| crystal | space group | system | theory | remark | result |
|---|---|---|---|---|---|
| normal-density SiO₂ continuous random network generated by bond switching | - | reaction Si-O + H2O → Si-OH + H-O of one molecule with one Si-O bond, at one typical 1.61 Å bond of the attacked SiO4 unit, leaving O shared by 2 Si with a bond angle of 166°, product-state values | r2SCAN+rVV10 | the glass is a bond-switching model; other bonds change too; the attacked bond doesn't fully break | net Bader charge of the silicon atom under attack 3.28 e; partial charge (Bader) on the leaving O -1.47 e; Bader charge on the O atom of the molecule -1.48 e; Bader charge q(H) of the transferred atom 0.66 e |
| the reaction CH3CO* + O* → CH2CO* + OH* on Ir(111) | - | - | rev-vdW-DF2 | this method missed its lab check; the barrier may be too low, as DFT didn't follow the whole path | barrier height from the separately adsorbed reactants 1.24 eV |
| H₁₂Si₁₀₈ model of a-Si:H with 10% H | - | reaction Si-H + H2O → Si-OH + H2 of one molecule with one Si-H bond, at one 1.5 Å bond picked for a low transition state, with the attacked Si bonded to H at 1.50, Si at 2.30, Si at 2.32 and Si at 2.32 Å, and the leaving H to 1 Si | transition-state theory on r2SCAN+rVV10 | not checked against measurements; a learned potential made the glass; some cells of the glass have a lower form; no tunnelling or back reaction | decadic logarithm of the rate in s⁻¹, normalised per bond, with the dissolved molecules in equilibrium with 1 bar of gas at 400 °C -2.6; decadic logarithm of the rate in s⁻¹, normalised per bond, with the dissolved molecules in equilibrium with 1 bar of gas at 900 °C 0.9 |
| LaFe4P12 | Im-3 | r2SCAN structure | r2SCAN + spin-orbit coupling | - | ⟨vF⟩ 1.98 ×10⁵ m/s |
| RuTi | Pm3̄m, No. 221 | Ti vacancy diffusion, diffusion of the material's own atoms | optB86b-vdW on r2SCAN geometries | not checked against measurements; activation energies built on it missed their lab check | Em (3D) 2.57 eV |
| baddeleyite-type HfO₂ | - | Cu at the Hf position (Cu(Hf)), total magnetic moment 2 μB for q = -1 and 1 μB for q = -2, metastable configuration at q = -1 | HSE | from an extrapolated curve; such barriers missed their lab check, and real ones can be far lower | Marcus-theory energy barrier to electron capture, initial charge -1 1.83 eV |
| Ru(0001), with a quarter layer of O in hcp hollows (2×2) | - | surface Ru atom (bonded to O and 9 Ru, and to C of the adsorbate; 1.1 Å below the adsorbate-free surface's top heavy atom) beside intact adsorbed hexafluoroacetylacetone (enol), coverage 0.99 per nm² | r2SCAN ΔSCF on r2SCAN+rVV10 geometries | its lab check passed, but had no case like this | Ru 3d5/2 binding energy (referenced to the Fermi level, calibrated to one measured line) 280.04 eV; Ru 3d5/2 BE shift from the substrate signal 0.05 eV; initial-state component of the Ru 3d5/2 binding energy shift with respect to the substrate line 0.00 eV; final-state (screening) contribution to the Ru 3d5/2 binding energy shift from the substrate line 0.05 eV |
| alpha-Al₂O₃ | - | As at the O position (As(O)), charge state +1 | r²SCAN | such values missed their lab check | O 1s binding energy shift relative to defect-free bulk in the initial-state approximation (single atom 2.0 Å from the defect centre) 1.50 eV; O 1s binding energy shift relative to defect-free bulk in the initial-state approximation (single atom 2.6 Å from the defect centre) -0.79 eV; initial-state O 1s BE shift vs. the perfect crystal (avg. of 2 atoms, 2.7 Å from defect center) 0.27 eV; O 1s binding energy shift relative to defect-free bulk in the initial-state approximation (single atom 2.8 Å from the defect centre) 0.55 eV; O 1s binding energy shift relative to defect-free bulk in the initial-state approximation (single atom 2.9 Å from the defect centre) 0.38 eV; initial-state O 1s BE shift vs. pristine bulk (2-atom average, 3.0 Å from defect center, 3rd highest value of 3 site types there) 0.34 eV |
| amorphous carbon-doped silicon oxide (SiCOH) with a methyl/Si molar ratio of one third (represented by Si₃₀C₁₀O₅₅H₃₀) | - | one CH4 molecule, at the bottleneck in one periodic cell, closest contact 2.12 Å between H of the gas and H of the glass, opening centred 1.53 Å from the nearest atom of the undisturbed structure | transition-state theory on r2SCAN+rVV10 | not checked against measurements; the glass is a bond-switching model; a lower path may be missing; uncertain by an order of magnitude or more; a real film may be far more permeable | base-10 logarithm of the gas permeability of that cell in mol/(m·s·Pa) at 25 °C in the dilute limit -27.3; base-10 logarithm of the gas permeability of that cell in mol/(m·s·Pa) at 200 °C in the dilute limit -22.6; base-10 logarithm of the gas permeability of that cell in mol/(m·s·Pa) at 400 °C in the dilute limit -20.2 |
| amorphous In-Ga oxide (In:Ga = 1:5) | - | O atom (bonded to 1 In and 3 Ga; 3.48 Å from the defect) at interstitial H (charge -1; as a hydroxyl; nearest metals Ga at 2.5 Å, In at 2.6 Å, Ga at 2.7 Å, Ga at 3.0 Å and Ga at 3.1 Å) | r²SCAN | such values missed their lab check; a learned potential made the glass; metals trap two of the electrons, and in HSE06 such forms are almost never as stable as charge +1 | ¹⁷O quadrupole coupling constant (C_Q) -2.72 MHz; EFG asymmetry parameter η 0.69 |
| clean mixed-dimer GaP(001)-(2×4) surface | - | reaction GaCH3(g) → GaCH3* (adsorption of a growth species), slab model with a 2.36 nm² lateral cell | HSE06-D3(BJ)//r2SCAN+rVV10 | not checked against measurements; a bond of the slab itself opens | energy change on adsorption ΔE -2.06 eV |
| polar orthorhombic (Pca21) Hf0.5Zr0.5O2 | - | (101) film at +2% biaxial strain, one quasi-random Hf16Zr16O64 cell | r2SCAN+rVV10 | - | Bader charge of Hf (average) 2.74 e; Bader charge of Zr (average) 2.69 e; Bader charge of O (average) -1.36 e |
| first transition state in the aqueous cleavage of the Si-O bond of Si(NHSiH3)2(OH)-OSiH3 (a cluster model of silicon oxynitride) by HF | - | 3 further explicit waters, etchant at 1 mol/L, associative path; at this point: Si-F forms and 2 H transfers | B3LYP-D4/C-PCM | - | Si–O_LG distance (LG: leaving group) 1.687 Å; imaginary frequency magnitude 162 cm^-1; forming Si–F bond distance 2.193 Å; angle between the forming bond and the leaving-group bond 179 degrees |
| interstitial nitrogen in an a-HfO₂ stack contacted on both sides by TiN(001) electrodes | - | interface 1, 2.2 Å from the electrode's surface plane, 8.6×10¹³ /cm² | HSE | one site in one model; the defect moves or rebonds away from this site; includes a wider rearrangement of the stack; not checked against measurements | E_f at the electrode's EF (N₂ molecule reference) -1.21 eV |
| AlNi | Pm3̄m, No. 221 | self-supporting film (orientation (111), thickness 1.07 nm), ordered array of 7.1 chlorine adatoms per nm² on the upper face of 13 atomic layers ending in aluminum on both sides | RPBE on rescaled r2SCAN geometries | - | Fermi-level DOS normalized per conductor atom 0.475 states/(eV atom) |
| otherwise H-covered Si(001)-2×1 | - | reaction SiHCl3(g) → SiHCl2* + Cl* (dissociative adsorption; SiHCl2 goes to the Ge atom and Cl to the Si atom) at the two atoms of one dimer (bare Si and bare Ge), 2.36 nm² cell | r2SCAN+rVV10 | this method missed its lab check on barriers | activation energy with respect to the adsorbed reactant 0.23 eV; apparent activation energy (TS relative to the separated reactants) -0.17 eV; reverse activation energy 2.02 eV; effective energy barrier (largest climb from any state to any later state on the path) 0.23 eV |